Computed values

Within LDA, a (001)-oriented slab of Ge1 Sc1 (ca. 10 Å thick, outermost scandium exchanged for zirconium) is found to have a calculated bandgap energy of 0.00 eV.